Calculated properties

S substituting for O in FrYO2 in P63/mmc (1 in 16) was studied in DFT-r2SCAN (remark: doubtful), where its substitution energy equals 1.88 eV.

A neutral Np vacancy defect in rock-salt NpN (cell size N_atoms = 32) was studied in PBEsol+D4, where its density of states within about 0.4 eV of the Fermi level equals 1.960 states/eV per atom, its spin polarisation near the Fermi level equals 68.56 % and its largest spin moment on one atom equals 2.346 μB.

Within DFT-r2SCAN, a Hf atom occupying a Zr lattice site in Zr2GaN in P6_3/mmc (1 out of 16) is found to have a density of states within about 0.4 eV of the Fermi level of 0.344 states/eV per atom.

Within DFT-r2SCAN, Mn3Sn in Fm-3m (remark: not the ground state) is found to have a net moment of 2.75 μB per atom.

The (101) surface plane of ScTi4Rh5 in P4/mmm (11.7 Å thick) was studied in DFT-HSE06, where its density of states within about 0.2 eV of the Fermi level equals 0.347 states/eV per atom.

KNa3Nb4O12 in Im-3m was studied in SevenNet-l3i5+D3(BJ) (machine-learned potential), where its volume equals 12.8 Å³ per atom.

Within HISS, a Te atom occupying a S lattice site (5-fold site) in Na2GeS3 in P2_1/c (1 out of 12) is found to have a theoretical widest gap near the Fermi level of 3.768 eV and a theoretical gap between filled and empty levels of 3.768 eV.

Within N12, In2PSb in Amm2 is found to have a density of states within about 0.4 eV of the Fermi level of 0.407 states/eV per atom.

Within DFT-r2SCAN, the (10-11) surface plane of AuCu2Sn4 in R-3m (11.2 Å thick) is found to have a density of states within about 0.2 eV of the Fermi level of 0.406 states/eV per atom.

The (11-20) surface plane of Sc4GaC2Bi in P-6m2 (8.4 Å thick) was studied in DFT-r2SCAN, where its surface energy equals 1.34 J/m².

HMnCl3 in P-1 was studied in DFT-HSE06 (remark: not the ground state), where its net moment equals 1.00 μB per atom.

Experimentally, Sn (I41/amd) has a mean surface energy of 0.68 J/m² (solid at melting point). Within rVV10, the (11-20) surface plane of hexagonal close-packed Sn (6.7 Å thick) (remark: doubtful: it includes the strain energy of another functional's geometry) is found to have a surface energy of 0.44 J/m².

Ge substituting for Al (next to 2 Al, 4 B and 8 Ru) in Ru4Al3B2 in P4/mmm (1 in 12) was studied in MS-PBEl, where its density of states within about 0.4 eV of the Fermi level equals 0.243 states/eV per atom.

An In atom occupying a Sb lattice site (5-fold site) in stibnite Sb2S3 in Pnma (1 out of 16) was studied in rVV10, where its substitution energy equals -0.16 eV.

CuAgRhI6 in R3 was studied in HSE06+D3(BJ) (remark: doubtful: it includes the strain energy of another functional's geometry), where its energy of mixing from Cu2RhI6 and Ag2RhI6 in the R-3 structure equals 4.471 meV/atom.

Mn3B4 in C2/m was studied in DFT-PBEsol, where its net moment equals 0.66 μB per atom.

The (11-20) surface plane of HfNbWC3 in P3m1 (7.9 Å thick) was studied in DFT-PBEsol, where its work function equals 3.91 eV.

TaNb3As2P2 in Cm was studied in DFT-r2SCAN, where its lattice constant a equals 12.07 Å, its lattice constant b equals 3.391 Å, its lattice constant c equals 6.796 Å, its density equals 8.346 g/cm³, its mean distance to the nearest neighbour equals 2.554 Å and its β of the conventional cell equals 106.2 °.

Nb substituting for Ti in Ti2Ni2AlBi in I-42d (1 in 8) was studied in DFT-r2SCAN, where its lattice constant a equals 5.880 Å, its lattice constant c equals 11.76 Å, its mean distance from the doped site to its 10 nearest neighbours equals 2.790 Å and its change in volume per atom equals 0.417 %.

Within DD-RSH-CAM, a P atom occupying an O lattice site (next to 1 Mn and 2 Ti) in TiMnO4 in P2_1/c (1 out of 24) is found to have a theoretical widest gap near the Fermi level of 3.071 eV, a theoretical gap between filled and empty levels of 3.071 eV, a net spin moment of the cell of 1 μB and a largest spin moment on one atom of 3.598 μB.

The (11-20) surface plane of TiMoAlC in P6_3mc (7.5 Å thick) was studied in r²SCAN+SOC (remark: doubtful: it includes the strain energy of another functional's geometry), where its surface energy equals 2.67 J/m².

A neutral Bi vacancy defect in LaTl2BiSe4 in P2/m (cell size N_atoms = 32) was studied in DFT-HSE06, where its theoretical widest gap near the Fermi level equals 0.953 eV.

Within DFT-r2SCAN, the (110) surface plane of Ni3Cu7 in C2/m (10.2 Å thick) is found to have a work function of 4.65 eV.

Within DFT-r2SCAN, Ag6Al in R-3 is found to have a volume of 17.0 Å³ per atom.

The (010) surface plane of HgSbTeI in Cm (8.5 Å thick) was studied in HISS, where its theoretical band gap equals 1.79 eV.

Within HSEsol, CaRuFeSi2 in I-4m2 is found to have a density of states within about 0.4 eV of the Fermi level of 0.322 states/eV per atom.

A Nb atom occupying a Zr lattice site in Rb2ZrCl2I4 in C2/m (1 out of 4) was studied in r²SCAN+D3(BJ), where its theoretical widest gap near the Fermi level equals 0.874 eV and its theoretical gap between filled and empty levels equals 0.874 eV.

CsClF2 in R-3m was studied in DFT-r2SCAN, where its lattice constant a equals 5.012 Å and its lattice constant c equals 16.39 Å.

Within DFT-r2SCAN, PdPt5Ge3 in Amm2 is found to have a density of 15.55 g/cm³, a mean distance to the nearest neighbour of 2.499 Å, a lattice constant a of 3.633 Å, a lattice constant b of 11.56 Å, a lattice constant c of 6.611 Å and a mean distance from Pt to its 10 nearest neighbours of 2.774 Å.

Mo2GaB in P63/mmc was studied in DFT-PBEsol, where its density of states within about 0.2 eV of the Fermi level equals 0.546 states/eV per atom, its shear modulus (Hill average) equals 106.1 GPa, its Young's modulus (Hill average) equals 272.0 GPa, its elastic constant C11 equals 326.4 GPa, its elastic constant C12 equals 110.1 GPa and its elastic constant C13 equals 181.4 GPa.

The (110) surface of Pd2AuZn in Fm-3m (4.4 Å film) was studied in DFT-PBEsol, where its density of states within about 0.2 eV of the Fermi level equals 0.338 states/eV per atom.

Within DFT-r2SCAN, MgTa2N4 in Cmcm is found to have a lattice constant a of 3.017 Å, a lattice constant b of 9.893 Å and a lattice constant c of 10.42 Å.